{"compound": "GaAl₂As₃(010) surface", "space_group": "Imm2, no. 44", "system": "t_film = 12.1 Å", "method": "HSE06@PBE", "electron affinity (EA) [eV]": 3.93}